{"formula": "Ca3O6Se", "sg": "R-3", "xc": "HSE06 hybrid DFT", "computed band gap [eV]": 4.90}